According to SevenNet-0 (machine-learned potential), the Nb₅Ir₄Pd(110) surface in P4/mmm, tetragonal (6.0 Å film) has a surface energy of 1.89 J m⁻².
At the DFT (r2SCAN) level, KNaMg₂Bi₂ in P4mm, tetragonal shows a unit cell dimension a of 4.810 Å and a unit cell dimension c of 8.178 Å.
At the DFT-PBEsol level, Ti₆Ni₇ in R3̄m, rhombohedral shows a mean atomic volume of 12.7 Å³ per atom.
According to r²SCAN+SOC, the Sc₃HfCu₂(110) surface in P4/mmm, tetragonal (9.0 Å film) (remark: doubtful: it includes the strain energy of another functional's geometry) has a surface energy of 1.40 J m⁻².
According to hybrid DFT (HSE06), the V₂Cr₂GaSe₈(110) surface in Imm2, orthorhombic (15.1 Å film) has a highest spin moment of any atom of 3.100 μ_B.
According to DFT-PBEsol, Ti2Nb2CN3 in P4mm has an elastic stiffness constant C33 of 703.3 GPa, an elastic stiffness constant C44 of 148.1 GPa, a ν_VRH of 0.244, a polycrystalline longitudinal elastic wave velocity v_l of 9.070 km/s, a speed of sound (shear waves, polycrystal) of 5.279 km/s and a Debye temperature from elastic constants of 806.9 K.
According to hybrid DFT (HSE06), a Ca substitutional on La in MgLaPd₂Ga in I4̄m2, tetragonal (1 in 5) has a DOS near E_F (about ±0.4 eV) of 0.447 states/eV per atom.
According to DFT-PBEsol, a Ta substitutional on Y (15-fold site) in Y₅Si₃ in P6₃/mcm, hexagonal (1 in 20) has a DOS near E_F (about ±0.4 eV) of 0.685 states/eV per atom.
At the DFT-PBEsol level, Sn substituting for Al (9-fold site) in PdAl5 in I4/mcm (1 in 40) shows a DOS near E_F (about ±0.4 eV) of 0.266 states/eV per atom.
At the hybrid DFT (HSE06) level, the Mn₄GaAl₅(010) surface in C2/m, monoclinic (7.9 Å film) (remark: doubtful: it includes the strain energy of another functional's geometry) shows a surface energy of 1.28 J m⁻².
At the r²SCAN-L level, BaSr₃Sn₂O₈ in Amm2, orthorhombic shows a calculated band gap E_g of 3.17 eV.
At the hybrid DFT (HSE06) level, an I substitutional on Te in Ba₂AuTe₂F₂ in P4̄m2, tetragonal (1 in 8) shows a DOS near E_F (about ±0.4 eV) of 0.315 states/eV per atom.
At the optB88-vdW level, a (100)-cut slab of Sc₅SbSe₅ (about 12 Å thick (on the ordered crystal's own axes), with Bi for the outermost Sc) shows a calculated band gap E_g of 0.20 eV.
According to DFT (r2SCAN), a Zn substitutional on Ga (site 3 of 3) in Y₂PdCu₃Ga₄ in C222, orthorhombic (1 in 12) has a substitutional energy of 0.64 eV.
At the DFT-PBEsol level, a neutral P vacancy in NaGeP in P63mc (24-atom cell, from the pure elements) shows an energy of formation of 1.70 eV.
According to vdW-DF2, Li₉Mg₂CoO₃ in P3̄m1, trigonal (remark: doubtful: it includes the strain energy of another functional's geometry) has an alloy formation enthalpy from the Pm3̄m parent compounds Li₃MgO and Li₃CoO of -14.27 meV per atom.